Computed values

| crystal | space group | system | theory | result |
|---|---|---|---|---|
| Cd3SeTe2 | P-6m2 | - | GGA-PBEsol | density of states within about 0.2 eV of the Fermi energy 0.331 states/eV per atom |
| Ga4Al3As7 | R3m | - | rSCAN | theoretical VBM–CBM gap 1.3 eV |
| LiAg2 | P2/m | +0.5% axial strain in the [010] direction | LDA | lattice constant a 4.668 Å; b-axis lattice constant 2.872 Å; unit-cell parameter c 6.823 Å; calculated density 8.216 g/cm3; mean nearest-neighbour distance 2.663 Å; min. Li–1NN distance 2.637 Å |
| Sc8AlInN10 | R-3m | at 3 gigapascals | GGA-PBE | lattice constant a 3.176 Å; unit-cell parameter c 77.13 Å; calculated density 4.743 g/cm3; mean nearest-neighbour distance 2.229 Å; min. Sc–1NN distance 2.220 Å; largest Sc–ligand distance in the first coordination shell 2.251 Å |